Calculated properties

[r²SCAN] CaPb3F8 in Pm-3m: volume = 16.3 Å³ per atom
[HSE] Rb3Cr3Se5S in Cm: volume = 24.3 Å³ per atom